Calculations on Ti₄Sb₂S₁₁ [P3, #143] with r²SCAN+rVV10 yield a bulk modulus K of 25 GPa. With DFT (r2SCAN), we obtain for Pt15MoS16 [C2/m] a bulk modulus K of 154 GPa.